Calculations on orthorhombic HfPtNiCu (No. 47) with SevenNet-0 (machine-learned potential) yield a K$_{0}$ of 165 GPa.
With DFT-PBEsol, we obtain for monoclinic Mg$_{6}$NbV$_{2}$Pb$_{3}$ (No. 12) (using the Mg$_{6}$Ti$_{2}$NbPb$_{3}$ cell parameters) (remark: without LO-TO splitting) a highest Γ-point phonon frequency of 287 1/cm.